Relaxed structures from a DFT study of interstitial O near the interface of SiO2 on the polar faces of 4H-SiC (model 3)

They can include metastable forms and reference structures, such as a clean host or a free molecule. Learned potentials proposed many of the starting structures, and made any amorphous part.

A periodic cell (C182H16O125Si238, charge -2), relaxed in HSE06:
561
Lattice="10.6704 11.089 0 -11.524 11.089 0 -0.2774 0.1456 26.3739" pbc="T T T"
C 4.109 4.488 0.619
C 3.272 7.474 0.595
C 3.696 15.59 0.604
C 2.841 18.582 0.59
C -0.973 3.01 0.745
C 5.504 9.636 0.694
C -5.594 9.656 0.685
C -0.393 11.142 0.749
C -3.494 11.882 0.672
C 7.597 11.874 0.698
C -6.502 12.616 0.715
C 4.6 12.613 0.707
C 1.527 13.271 0.748
C -1.398 14.103 0.734
C -4.399 14.853 0.694
C 6.71 14.857 0.684
C 0.725 16.31 0.747
C 0.033 0.054 0.764
C 1.951 2.182 0.763
C 1.148 5.218 0.759
C -1.803 5.965 0.808
C -4.786 6.716 0.763
C 6.304 6.704 0.775
C 0.33 8.169 0.8
C -2.59 8.981 0.824
C 8.508 8.979 0.824
C -8.691 10.415 0.844
C 2.408 10.408 0.832
C -2.232 17.057 0.794
C -0.098 19.263 0.798
Si 3.285 13.843 1.237
Si -2.251 4.242 1.338
Si 2.859 5.735 1.28
Si -6.089 7.947 1.302
Si 5.005 7.934 1.317
Si -6.916 10.888 1.297
Si 4.183 10.881 1.288
Si -1.755 12.354 1.282
Si 9.339 12.352 1.293
Si -4.793 13.115 1.321
Si 6.306 13.118 1.322
Si -7.818 13.838 1.255
Si 0.298 14.587 1.342
Si -2.681 15.332 1.328
Si -5.687 16.068 1.318
Si 5.422 16.074 1.307
Si 2.437 16.833 1.266
Si 0.72 3.496 1.354
Si -0.109 6.454 1.383
Si -3.07 7.205 1.358
Si 2.027 8.654 1.378
Si -0.871 9.445 1.415
Si -3.925 10.186 1.372
Si 7.17 10.178 1.384
Si -0.535 17.545 1.371
Si -3.502 18.291 1.355
Si 1.597 19.751 1.381
Si -1.3 20.534 1.418
Si -9.904 11.634 1.635
Si 1.196 11.632 1.623
C 0.743 3.497 3.241
C -2.245 4.234 3.226
C 2.88 5.727 3.187
C -3.083 7.214 3.237
C -6.089 7.941 3.196
C 5.004 7.937 3.207
C -3.933 10.162 3.241
C 7.162 10.158 3.249
C -6.932 10.887 3.203
C 4.165 10.885 3.199
C -1.796 12.362 3.2
C 9.299 12.363 3.209
C -4.8 13.107 3.204
C 6.297 13.11 3.205
C -7.807 13.848 3.175
C 3.293 13.849 3.161
C 0.318 14.585 3.229
C -2.673 15.324 3.216
C -5.672 16.066 3.202
C 5.431 16.069 3.194
C 2.457 16.819 3.174
C -0.527 17.545 3.25
C -3.512 18.302 3.234
C -0.1 6.457 3.261
C 2.038 8.662 3.263
C -0.921 9.423 3.287
C 1.61 19.754 3.261
C -1.35 20.512 3.288
C -9.913 11.631 3.421
C 1.186 11.629 3.41
Si 2.454 3.999 3.84
Si -3.524 5.473 3.845
Si 4.578 6.212 3.841
Si -3.087 13.595 3.839
Si 8.008 13.596 3.847
Si -6.091 14.341 3.826
Si 5.006 14.344 3.823
Si 2.03 15.089 3.827
Si -3.953 16.561 3.841
Si 4.156 17.303 3.831
Si 0.306 1.792 3.917
Si -0.536 4.734 3.874
Si 1.607 6.941 3.881
Si -1.373 7.694 3.888
Si -4.375 8.43 3.852
Si 6.718 8.428 3.856
Si -7.356 9.166 3.862
Si 3.739 9.167 3.868
Si 0.767 9.883 3.949
Si -2.219 10.65 3.875
Si 8.876 10.65 3.881
Si -5.225 11.384 3.851
Si 5.87 11.386 3.854
Si -8.182 12.135 3.893
Si 2.916 12.135 3.886
Si -0.117 12.879 3.907
Si -0.961 15.822 3.86
Si 1.182 18.03 3.869
Si -1.802 18.781 3.88
Si 0.338 20.972 3.949
C 2.46 3.997 5.737
C -3.52 5.471 5.735
C 4.583 6.213 5.731
C -4.374 8.422 5.74
C 6.718 8.424 5.742
C -7.356 9.17 5.749
C -5.221 11.379 5.737
C 5.871 11.381 5.74
C -3.087 13.596 5.73
C 8.008 13.598 5.738
C -6.083 14.341 5.719
C 5.013 14.342 5.716
C 2.035 15.085 5.725
C -0.953 15.823 5.746
C -3.949 16.56 5.73
C 4.161 17.301 5.723
C 0.319 1.786 5.789
C -0.527 4.736 5.761
C 1.608 6.947 5.77
C -1.377 7.691 5.773
C 3.737 9.171 5.758
C 0.761 9.896 5.817
C -2.227 10.643 5.761
C 8.868 10.645 5.764
C -8.193 12.132 5.769
C 2.901 12.131 5.767
C -0.107 12.872 5.78
C 1.184 18.035 5.753
C -1.806 18.778 5.761
C 0.334 20.986 5.813
Si -4.8 13.107 6.349
Si 0.755 3.51 6.396
Si -2.236 4.239 6.368
Si 2.885 5.717 6.384
Si -0.099 6.459 6.404
Si -3.086 7.193 6.376
Si -6.082 7.931 6.368
Si 5.011 7.933 6.376
Si 2.04 8.665 6.418
Si -0.952 9.41 6.417
Si -3.938 10.143 6.37
Si 7.155 10.146 6.373
Si -6.924 10.889 6.38
Si 4.17 10.892 6.389
Si -9.911 11.639 6.401
Si 1.185 11.637 6.406
Si -1.81 12.368 6.382
Si 9.284 12.372 6.391
Si 6.295 13.109 6.356
Si -7.783 13.86 6.372
Si 3.315 13.857 6.37
Si 0.332 14.598 6.381
Si -2.661 15.327 6.353
Si -5.66 16.069 6.351
Si 5.44 16.067 6.354
Si 2.461 16.805 6.369
Si -0.522 17.548 6.381
Si -3.518 18.285 6.366
Si 1.615 19.753 6.403
Si -1.381 20.497 6.406
C -2.226 4.241 8.24
C -6.084 7.928 8.246
C -3.935 10.133 8.249
C -4.801 13.103 8.224
C 6.294 13.106 8.229
C -7.789 13.858 8.245
C 3.308 13.853 8.243
C -2.652 15.331 8.227
C -5.662 16.07 8.229
C 5.44 16.065 8.233
C 2.457 16.807 8.249
C -3.51 18.286 8.24
C 0.761 3.51 8.277
C 2.882 5.72 8.267
C -0.095 6.466 8.292
C -3.076 7.191 8.254
C 5.008 7.929 8.255
C 2.034 8.668 8.299
C -0.949 9.412 8.301
C 7.157 10.137 8.25
C -6.929 10.886 8.252
C 4.162 10.89 8.263
C -9.91 11.639 8.28
C 1.179 11.636 8.292
C -1.806 12.362 8.25
C 9.291 12.366 8.257
C 0.336 14.594 8.261
C -0.515 17.556 8.261
C 1.613 19.756 8.281
C -1.377 20.497 8.281
Si -4.367 14.838 8.828
Si 2.041 2.278 8.917
Si -0.954 3.003 8.891
Si -3.934 3.743 8.856
Si 4.152 4.485 8.89
Si 1.182 5.234 8.925
Si -1.801 5.957 8.913
Si -4.786 6.706 8.863
Si 6.308 6.709 8.864
Si 3.307 7.434 8.93
Si -2.65 8.905 8.923
Si -5.647 9.65 8.875
Si 5.445 9.654 8.884
Si -8.634 10.394 8.903
Si 2.458 10.395 8.921
Si -0.533 11.139 8.931
Si 10.572 11.134 8.908
Si -3.513 11.864 8.856
Si 7.578 11.87 8.868
Si -6.519 12.621 8.865
Si 4.583 12.624 8.885
Si 1.616 13.365 8.917
Si -1.375 14.086 8.867
Si 3.725 15.569 8.881
Si 0.756 16.32 8.9
Si -2.223 17.063 8.869
Si 2.884 18.519 8.911
Si -0.093 19.275 8.93
Si -3.079 20.001 8.912
Si 0.33 8.188 8.958
C -3.929 3.746 10.714
C -4.778 6.713 10.723
C -5.649 9.646 10.749
C -3.52 11.853 10.72
C 7.576 11.861 10.726
C -6.528 12.62 10.74
C -1.376 14.075 10.739
C -4.363 14.842 10.685
C -2.204 17.067 10.744
C -5.206 17.802 10.732
C -0.949 2.991 10.761
C 4.145 4.487 10.777
C 1.181 5.238 10.816
C -1.786 5.948 10.804
C 3.299 7.429 10.833
C -2.638 8.894 10.824
C 5.441 9.648 10.755
C -8.63 10.395 10.786
C 2.451 10.398 10.806
C -11.614 11.13 10.785
C -0.543 11.147 10.834
C 4.575 12.624 10.761
C -9.475 13.372 10.815
C 1.618 13.37 10.815
C 3.711 15.57 10.756
C 0.748 16.321 10.788
C 2.876 18.513 10.809
C -0.08 19.283 10.835
C -3.064 19.99 10.81
C 0.337 8.201 10.871
Si -5.228 4.981 11.287
Si -4.801 13.108 11.266
Si 6.301 13.114 11.339
Si -2.642 15.334 11.294
Si -5.651 16.077 11.298
Si 0.738 3.512 11.416
Si -2.229 4.208 11.417
Si -3.079 7.145 11.447
Si -6.069 7.913 11.371
Si 5.026 7.923 11.389
Si -3.938 10.13 11.374
Si 7.156 10.143 11.376
Si -6.92 10.885 11.372
Si 4.17 10.89 11.391
Si -9.909 11.634 11.411
Si 1.179 11.644 11.435
Si -1.857 12.377 11.417
Si 9.269 12.352 11.388
Si 0.313 14.599 11.398
Si -0.51 17.559 11.443
Si -3.497 18.248 11.419
Si 2.873 5.702 11.488
Si -0.092 6.466 11.479
Si -9.04 8.687 11.47
Si 2.052 8.692 11.508
Si -0.949 9.43 11.516
Si -7.763 13.865 11.463
Si 3.336 13.866 11.476
Si 2.445 16.782 11.455
Si -1.361 20.515 11.483
C -5.269 5.009 13.067
C -4.807 13.091 13.07
C 6.285 13.098 13.148
C -2.617 15.346 13.111
C -5.67 16.085 13.109
C -6.069 7.894 13.232
C 5.037 7.891 13.248
C -3.955 10.113 13.243
C 7.145 10.117 13.225
C -6.899 10.885 13.248
C 9.252 12.334 13.226
C 0.722 3.517 13.287
C -2.209 4.185 13.279
C -3.081 7.103 13.345
C 4.174 10.881 13.253
C -9.893 11.665 13.281
C 1.173 11.678 13.312
C -1.916 12.393 13.338
C 0.274 14.61 13.273
C -3.489 18.195 13.329
C 2.872 5.682 13.448
C -0.067 6.482 13.382
C -9.005 8.717 13.398
C 2.087 8.719 13.447
C -7.721 13.872 13.435
C 3.357 13.879 13.424
C 2.424 16.767 13.394
C -0.487 17.571 13.354
C -1.341 20.525 13.415
C -0.944 9.459 13.471
Si -5.197 11.425 13.745
Si 0.246 1.772 13.786
Si -4.356 8.345 13.818
Si 6.76 8.371 13.822
Si 5.878 11.423 13.777
Si -0.189 12.888 13.824
Si -3.242 13.749 13.835
Si 4.192 17.239 13.829
Si -0.583 4.749 13.915
Si -3.634 5.236 13.95
Si 4.645 6.164 13.868
Si -7.234 9.162 13.934
Si 8.815 10.647 13.94
Si -8.158 12.109 13.889
Si 2.937 12.125 13.901
Si -5.873 14.397 13.866
Si 5.232 14.454 13.941
Si -1.011 15.855 13.868
Si -3.986 16.365 13.852
Si 2.393 3.911 14.039
Si 1.637 6.993 14.047
Si -1.402 7.673 13.999
Si 3.881 9.173 13.982
Si -10.281 9.986 14.026
Si -2.32 10.662 13.98
Si 7.904 13.555 13.981
Si 1.964 15.005 14.008
Si 1.222 18.083 14.004
Si -1.802 18.775 13.978
Si 0.807 9.996 14.065
C -4.358 14.825 15.076
C -4.308 4.082 15.204
O 0.161 1.818 15.398
O 6.75 8.228 15.425
O -4.393 8.272 15.444
O 5.896 11.539 15.381
O -5.077 11.656 15.359
O -0.347 12.979 15.435
O 4.892 5.978 15.474
O -6.412 6.097 15.453
H -1.419 7.656 15.481
O 8.542 10.546 15.547
O -8.095 11.927 15.511
O 2.97 11.948 15.526
O 7.922 12.935 15.462
O -1.324 15.941 15.503
H -1.812 18.748 15.457
O -0.77 4.891 15.554
O -6.867 9.162 15.566
O 4.295 9.16 15.588
O -2.644 10.692 15.614
O 1.611 14.748 15.646
O 1.316 18.288 15.644
O 2.069 3.624 15.67
O 1.704 7.168 15.693
O -10.058 10.226 15.673
O 0.999 10.26 15.711
H -3.93 3.731 16.147
Si 7.321 11.456 16.249
H -4.356 14.825 16.16
Si -3.996 11.109 16.423
Si 1.024 2.615 16.485
Si -5.551 8.749 16.463
Si 5.707 8.911 16.47
Si 0.584 13.762 16.491
Si -9.119 11.243 16.558
Si 1.958 11.278 16.583
Si 4.244 17.172 17.049
Si -0.503 4.863 17.136
Si 4.806 6.195 17.066
Si -1.018 15.998 17.087
O -4.804 9.961 17.25
O 6.495 10.103 17.152
Si 1.411 17.882 17.204
Si 1.886 6.769 17.25
O -9.804 12.514 17.316
O 1.262 12.563 17.317
O -3.635 12.304 17.434
O 0.014 3.374 17.492
O 3.277 6.033 17.512
O -5.886 7.557 17.499
O 5.345 7.659 17.48
O -0.42 14.549 17.49
O 0.135 17.004 17.496
O 2.718 17.017 17.517
O 0.72 5.766 17.617
O 7.665 12.166 17.672
O -8.363 10.527 17.786
O 2.68 10.56 17.826
O 5.009 15.989 17.806
O -5.96 16.059 17.807
O -1.697 5.5 18.035
O -2.198 16.586 18.04
O 1.778 7.897 18.409
O 1.363 18.994 18.382
Si -3.93 12.773 18.925
O 6.549 14.253 18.944
Si 7.189 12.765 19.02
O -4.483 14.288 18.985
Si -5.777 15.246 19.181
Si 5.267 15.191 19.174
Si -8.494 10.546 19.395
Si 2.561 10.552 19.434
Si -1.9 17.387 19.445
O -1.012 18.759 19.445
Si -1.465 6.256 19.464
O -0.59 7.637 19.48
O -7.038 14.314 19.605
O 4.015 14.274 19.646
Si 0.903 8.233 19.733
O -5.005 11.795 19.658
O -2.534 12.671 19.744
Si 0.487 19.342 19.704
O -9.916 9.859 19.84
O 6.109 11.813 19.787
O -7.249 9.624 19.901
O 3.813 9.645 19.94
O 1.145 9.842 19.869
O 8.526 12.875 19.935
O -2.928 6.672 19.991
O -8.416 12.048 20.021
O -3.347 17.815 20
O 2.615 12.043 20.085
O -5.112 5.201 20.332
O -0.727 5.147 20.407
O -5.51 16.326 20.354
O -1.136 16.304 20.398
O -5.209 7.86 20.548
O 5.872 7.906 20.515
Si -7.659 13.303 20.72
Si -4.321 6.528 20.78
Si 3.402 13.284 20.774
Si -4.749 17.686 20.774
Si -6.308 8.948 21.027
Si 4.77 8.967 21.047
O 1.374 7.629 21.177
O 0.953 18.738 21.151
Si -5.244 11.716 21.266
Si -2.452 12.732 21.348
Si 5.829 11.723 21.372
Si 8.564 12.87 21.523
O -6.484 12.67 21.645
O -5.507 10.186 21.722
O 4.556 12.652 21.723
O -8.597 14.153 21.723
O 5.55 10.183 21.797
O -2.007 14.2 21.785
O 2.467 14.164 21.754
Si -1.169 15.568 21.828
Si -0.75 4.525 21.892
O -3.915 12.339 21.948
O -1.737 3.259 22.037
O -1.425 11.659 21.974
O 2.801 5.701 22.099
O 3.82 8.135 22.051
O -7.28 8.173 22.051
O 9.666 11.828 22.076
O 7.131 12.356 22.106
O 2.385 16.822 22.101
Si 2.482 7.278 22.299
Si 2.051 18.399 22.289
O -3.959 6.331 22.356
O -4.411 17.532 22.356
O 0.702 4.141 22.452
O 0.276 15.299 22.468
Si 2.303 4.252 22.614
Si 1.879 15.379 22.625
O -1.386 5.66 22.837
O -1.957 16.524 22.838
O -2.293 9.556 23.281
O 8.729 9.683 23.29
Si -2.832 5.97 23.443
Si -1.595 11.011 23.435
Si -3.306 17.108 23.437
Si 9.487 11.1 23.49
O 2.04 7.58 23.869
O 1.596 18.715 23.853
O -11.232 11.039 24.142
O -0.13 11.051 24.115
O 2.703 4.173 24.199
O 2.306 15.3 24.204
O -2.798 18.393 24.257
O -2.552 7.233 24.389
Si -3.052 8.733 24.447
O -2.533 11.843 24.439
Si -3.442 19.834 24.435
O -3.261 4.813 24.46
O -4.66 8.711 24.506
O 8.602 11.949 24.533
O -3.898 16.128 24.548
O 6.481 8.586 24.566
O 4.883 15.293 24.612
O -7.151 9.145 24.704
O 3.988 9.071 24.704
O 5.981 11.06 24.692
O -5.201 11.186 24.701
O 6.621 13.479 24.708
O -4.26 13.579 24.672
O -6.284 15.115 24.651
O 4.089 6.365 24.776
O 3.648 17.525 24.77
Si 3.903 4.784 25.122
Si 3.187 7.698 25.061
Si -7.934 7.758 25.053
Si 3.502 15.941 25.111
Si 5.404 9.639 25.219
Si -5.735 9.73 25.203
Si -3.935 12.103 25.193
Si 7.149 12.069 25.227
Si -4.784 14.977 25.221
Si 6.341 14.96 25.203
Si -10.706 11.489 25.588
Si 0.391 11.487 25.57
O 1.36 1.969 25.737
O 0.935 13.056 25.722
O -2.553 9.41 25.814
O 8.559 9.416 25.817
O -9.358 10.56 25.811
O 1.739 10.554 25.798
H -1.216 3.18 26.022
H 0.816 5.356 26.035
H -5.042 6.865 26.042
H -6.777 12.746 25.992
H 4.336 12.741 25.983
H -1.642 14.271 26.011
H 0.394 16.447 26.024
H -2.049 6.125 26.094
H 6.045 6.848 26.055
H 0.05 8.323 26.077
H -2.48 17.223 26.079
H -0.378 19.423 26.076
